Calculated properties

Mn$_{3}$Si$_{2}$Se$_{6}$ in P$\bar{3}$1c, No. 163, transition: Curie by HSE06 fit to orders -> Weiss temperature θ from exchange constants fitted to HSE06 spin-configuration energies -189 K
beta-Mn2V2O7 in C2/m, transition: either by HSE06 fit to orders -> Weiss temperature θ from exchange constants fitted to HSE06 spin-configuration energies 38 K
PbMn$_{2}$O$_{6}$ (lead manganese oxide) in P$\bar{3}$1m, No. 162, transition: either by HSE06 fit to orders -> Weiss temperature θ from exchange constants fitted to HSE06 spin-configuration energies 60 K
Mg$_{3}$Ni$_{3}$MnO$_{8}$ (magnesium nickel manganese oxide) in R$\bar{3}$m, No. 166, transition: Curie by HSE06 fit to orders -> Weiss temperature θ from exchange constants fitted to HSE06 spin-configuration energies -23 K